We ran r2SCAN on NbFe₂(2 1 1) surface [Fd3̄m] and found that its work function is 4.12 eV. When B2 TiFe(2 2 1) surface (no spin) is calculated with r2SCAN, the work function is 3.97 eV.